an isolated pair of neutral Si and Re atoms (lowest electronic state found, relative to the separate atoms) was studied in scalar-relativistic PBE0 (remark: not checked against measurements; lacks spin-orbit coupling, which matters here), where its interaction energy (0.9 Å apart) equals 186.1 eV, its interaction energy (1 Å apart) equals 116.7 eV, its interaction energy (1.1 Å apart) equals 73.75 eV, its interaction energy (1.2 Å apart) equals 47.19 eV, its interaction energy (1.3 Å apart) equals 29.96 eV and its interaction energy (1.4 Å apart) equals 18.19 eV.
an isolated system of one neutral lithium atom and one neutral sulfur atom (lowest electronic state found, relative to the separate atoms) was studied in scalar-relativistic MP2 (remark: not checked against measurements; less sure, as one determinant describes the pair poorly), where its interaction energy (0.2 Å apart) equals 1197.9 eV.
Within scalar-relativistic CCSD(T), an isolated pair of neutral Si and V atoms (lowest electronic state found, relative to the separate atoms) (remark: not checked against measurements) is found to have an interaction energy (1.6 Å apart) of 2.993 eV, an interaction energy (1.8 Å apart) of -0.077 eV and an interaction energy (2 Å apart) of -1.192 eV.
an isolated system of one neutral chlorine atom and one neutral lutetium atom (lowest electronic state found, relative to the separate atoms) was studied in scalar-relativistic ωB97M-V (remark: not checked against measurements), where its interaction energy (0.3 Å apart) equals 7075.5 eV, its interaction energy (0.35 Å apart) equals 4722.3 eV, its interaction energy (0.4 Å apart) equals 3270.7 eV, its interaction energy (0.45 Å apart) equals 2310.8 eV, its interaction energy (0.5 Å apart) equals 1652.0 eV and its interaction energy (0.6 Å apart) equals 895.4 eV.
an isolated pair of neutral Mo and Cs atoms (lowest electronic state found, relative to the separate atoms) was studied in scalar-relativistic LDA (remark: not checked against measurements), where its interaction energy (2.4 Å apart) equals 0.107 eV, its interaction energy (2.6 Å apart) equals -0.428 eV, its interaction energy (2.8 Å apart) equals -0.753 eV and its interaction energy (3 Å apart) equals -0.971 eV.
an isolated system of one neutral nitrogen atom and one neutral niobium atom (lowest electronic state found, relative to the separate atoms) was studied in scalar-relativistic r²SCAN (remark: not checked against measurements), where its interaction energy (0.15 Å apart) equals 9481.6 eV, its interaction energy (0.2 Å apart) equals 5566.7 eV, its interaction energy (0.25 Å apart) equals 3563.1 eV, its interaction energy (0.3 Å apart) equals 2348.4 eV, its interaction energy (0.35 Å apart) equals 1598.1 eV and its interaction energy (0.4 Å apart) equals 1123.3 eV.
an isolated system of one neutral helium atom and one neutral chlorine atom (lowest electronic state found, relative to the separate atoms) was studied in scalar-relativistic LDA (remark: not checked against measurements), where its interaction energy (0.25 Å apart) equals 577.2 eV, its interaction energy (0.3 Å apart) equals 409.4 eV, its interaction energy (0.35 Å apart) equals 296.8 eV, its interaction energy (0.4 Å apart) equals 217.2 eV, its interaction energy (0.45 Å apart) equals 159.9 eV and its interaction energy (0.5 Å apart) equals 118.5 eV.
an isolated system of one neutral cobalt atom and one neutral rhenium atom (lowest electronic state found, relative to the separate atoms) was studied in scalar-relativistic ωB97M-V (remark: not checked against measurements; lacks spin-orbit coupling, which matters here), where its interaction energy (1 Å apart) equals 133.6 eV, its interaction energy (1.1 Å apart) equals 79.12 eV, its interaction energy (1.2 Å apart) equals 46.46 eV, its interaction energy (1.3 Å apart) equals 27.13 eV, its interaction energy (1.4 Å apart) equals 15.87 eV and its interaction energy (1.5 Å apart) equals 9.423 eV.
Within scalar-relativistic PBE0, an isolated system of one neutral cobalt atom and one neutral niobium atom (lowest electronic state found, relative to the separate atoms) (remark: not checked against measurements) is found to have an interaction energy (1.2 Å apart) of 32.98 eV, an interaction energy (1.3 Å apart) of 17.99 eV, an interaction energy (1.4 Å apart) of 9.145 eV, an interaction energy (1.5 Å apart) of 4.099 eV, an interaction energy (1.6 Å apart) of 1.345 eV and an interaction energy (1.8 Å apart) of -0.699 eV.
an isolated system of one neutral krypton atom and one neutral bismuth atom (lowest electronic state found, relative to the separate atoms) was studied in scalar-relativistic LDA (remark: not checked against measurements), where its interaction energy (0.8 Å apart) equals 694.7 eV, its interaction energy (0.9 Å apart) equals 432.2 eV and its interaction energy (1 Å apart) equals 276.2 eV.
an isolated system of one neutral chromium atom and one neutral silver atom (lowest electronic state found, relative to the separate atoms) was studied in scalar-relativistic CCSD(T) (remark: not checked against measurements), where its interaction energy (2.4 Å apart) equals -1.288 eV.
an isolated system of one neutral ruthenium atom and one neutral barium atom (lowest electronic state found, relative to the separate atoms) was studied in scalar-relativistic PBE0 (remark: not checked against measurements), where its interaction energy (0.35 Å apart) equals 9052.5 eV, its interaction energy (0.4 Å apart) equals 6259.9 eV, its interaction energy (0.45 Å apart) equals 4520.0 eV, its interaction energy (0.5 Å apart) equals 3347.3 eV, its interaction energy (0.6 Å apart) equals 1892.8 eV and its interaction energy (0.7 Å apart) equals 1092.8 eV.
an isolated system of one neutral fluorine atom and one neutral scandium atom (lowest electronic state found, relative to the separate atoms) was studied in scalar-relativistic Hartree-Fock (remark: not checked against measurements), where its interaction energy (0.9 Å apart) equals 50.18 eV, its interaction energy (1 Å apart) equals 30.90 eV, its interaction energy (1.1 Å apart) equals 18.45 eV, its interaction energy (1.2 Å apart) equals 9.978 eV, its interaction energy (1.3 Å apart) equals 4.190 eV and its interaction energy (1.4 Å apart) equals 0.397 eV.
Within scalar-relativistic PBE0, an isolated system of one neutral vanadium atom and one neutral bismuth atom (lowest electronic state found, relative to the separate atoms) (remark: not checked against measurements) is found to have an interaction energy (0.7 Å apart) of 789.6 eV, an interaction energy (0.8 Å apart) of 475.9 eV and an interaction energy (0.9 Å apart) of 301.5 eV.
an isolated system of one neutral calcium atom and one neutral silver atom (lowest electronic state found, relative to the separate atoms) was studied in scalar-relativistic LDA (remark: not checked against measurements), where its interaction energy (1.2 Å apart) equals 51.48 eV, its interaction energy (1.3 Å apart) equals 33.35 eV, its interaction energy (1.4 Å apart) equals 21.50 eV, its interaction energy (1.5 Å apart) equals 13.71 eV, its interaction energy (1.6 Å apart) equals 8.508 eV and its interaction energy (1.8 Å apart) equals 2.794 eV.
an isolated system of one neutral helium atom and one neutral tellurium atom (lowest electronic state found, relative to the separate atoms) was studied in scalar-relativistic MP2 (remark: not checked against measurements), where its interaction energy (0.1 Å apart) equals 6963.7 eV, its interaction energy (0.125 Å apart) equals 4811.9 eV, its interaction energy (0.15 Å apart) equals 3514.2 eV, its interaction energy (0.2 Å apart) equals 2099.0 eV, its interaction energy (0.25 Å apart) equals 1354.8 eV and its interaction energy (0.3 Å apart) equals 905.6 eV.
Within scalar-relativistic CCSD(T), an isolated system of one neutral silicon atom and one neutral xenon atom (lowest electronic state found, relative to the separate atoms) (remark: not checked against measurements) is found to have an interaction energy (1 Å apart) of 146.8 eV, an interaction energy (1.1 Å apart) of 103.5 eV, an interaction energy (1.2 Å apart) of 73.69 eV, an interaction energy (1.3 Å apart) of 52.33 eV, an interaction energy (1.4 Å apart) of 36.85 eV and an interaction energy (1.5 Å apart) of 25.73 eV.
an isolated system of one neutral sodium atom and one neutral aluminum atom (lowest electronic state found, relative to the separate atoms) was studied in scalar-relativistic r²SCAN (remark: not checked against measurements), where its interaction energy (1.4 Å apart) equals 8.855 eV, its interaction energy (1.5 Å apart) equals 6.637 eV, its interaction energy (1.6 Å apart) equals 5.002 eV, its interaction energy (1.8 Å apart) equals 2.793 eV, its interaction energy (2 Å apart) equals 1.446 eV and its interaction energy (2.2 Å apart) equals 0.397 eV.
Within scalar-relativistic r²SCAN, an isolated system of one neutral fluorine atom and one neutral platinum atom (lowest electronic state found, relative to the separate atoms) (remark: not checked against measurements) is found to have an interaction energy (0.25 Å apart) of 6741.8 eV, an interaction energy (0.3 Å apart) of 4334.2 eV, an interaction energy (0.35 Å apart) of 2893.5 eV, an interaction energy (0.4 Å apart) of 2009.8 eV, an interaction energy (0.45 Å apart) of 1437.9 eV and an interaction energy (0.5 Å apart) of 1045.4 eV.
Within scalar-relativistic ωB97M-V, an isolated system of one neutral barium atom and one neutral lanthanum atom (lowest electronic state found, relative to the separate atoms) (remark: not checked against measurements) is found to have an interaction energy (2.4 Å apart) of 1.322 eV, an interaction energy (2.6 Å apart) of 0.189 eV and an interaction energy (2.8 Å apart) of -0.160 eV.
Within scalar-relativistic r²SCAN, an isolated system of one neutral aluminum atom and one neutral arsenic atom (lowest electronic state found, relative to the separate atoms) (remark: not checked against measurements) is found to have an interaction energy (0.2 Å apart) of 8193.4 eV, an interaction energy (0.25 Å apart) of 5138.2 eV, an interaction energy (0.3 Å apart) of 3358.9 eV, an interaction energy (0.35 Å apart) of 2270.8 eV, an interaction energy (0.4 Å apart) of 1590.6 eV and an interaction energy (0.45 Å apart) of 1153.8 eV.
Within scalar-relativistic r²SCAN, an isolated system of one neutral calcium atom and one neutral tantalum atom (lowest electronic state found, relative to the separate atoms) (remark: not checked against measurements; lacks spin-orbit coupling, which matters here) is found to have an interaction energy (1 Å apart) of 140.2 eV, an interaction energy (1.1 Å apart) of 89.93 eV, an interaction energy (1.2 Å apart) of 58.51 eV, an interaction energy (1.3 Å apart) of 38.37 eV, an interaction energy (1.4 Å apart) of 25.01 eV and an interaction energy (1.5 Å apart) of 16.07 eV.
Within scalar-relativistic Hartree-Fock, an isolated system of one neutral nickel atom and one neutral rhodium atom (lowest electronic state found, relative to the separate atoms) (remark: not checked against measurements) is found to have an interaction energy (0.3 Å apart) of 8036.2 eV, an interaction energy (0.35 Å apart) of 5399.5 eV, an interaction energy (0.4 Å apart) of 3740.1 eV, an interaction energy (0.45 Å apart) of 2675.8 eV, an interaction energy (0.5 Å apart) of 1968.1 eV and an interaction energy (0.6 Å apart) of 1033.3 eV.
an isolated system of one neutral gallium atom and one neutral tungsten atom (lowest electronic state found, relative to the separate atoms) was studied in scalar-relativistic MP2 (remark: not checked against measurements; lacks spin-orbit coupling, which matters here; less sure, as one determinant describes the pair poorly), where its interaction energy (1.6 Å apart) equals 11.12 eV.